First-principles data

* aluminum monophosphide in F-43m, perfect dislocation of 60° character, Burgers vector 1/2⟨110⟩, line along ⟨110⟩, glide plane (111), core structure: shuffle set, with a fivefold column, dipole array with cores 18 Å apart: HSE06 on r²SCAN geometries (remark: the same calculation in r2SCAN missed its lab check; depends a little on where the elastic correction puts the line) relative core energy ΔE_core (vs the r2SCAN ground-state core, mean of Al and P cores) 0.136 eV/Å
* GaSb in F-43m, perfect 60° dislocation, Burgers vector 1/2⟨110⟩, line along ⟨110⟩, glide plane (111), core structure: Ga core: glide set, with a 5/7 ring and a single period; Sb core: glide set, with a 5/7 ring and its core atoms paired along the line, dipole array with cores 21 Å apart: DFT (r2SCAN) (remark: this method missed its lab check) relative core energy ΔE_core (vs the r2SCAN ground-state core, mean of Ga and Sb cores) 0.020 eV/Å
* SiC in F-43m, perfect screw dislocation, Burgers vector 1/2⟨110⟩, line along ⟨110⟩, core structure: glide set, reconstructed with a double period, dipole array with cores 15 Å apart: HSE06 on r²SCAN geometries (remark: the same calculation in r2SCAN missed its lab check; the lowest core is split in two, so its energy depends on the cell) relative core energy ΔE_core (vs the r2SCAN ground-state core) 0.061 eV/Å